DFT results

Task: estimate the HSE06 result for Ni₃MnO₆ (space group R3).
Answer: calculated VBM–CBM gap 2.4 eV

Task: estimate the HSE06 result for NaLi2Sr8Cu2Si4Cl5 (space group P2/m).
Answer: calculated VBM–CBM gap 0.0 eV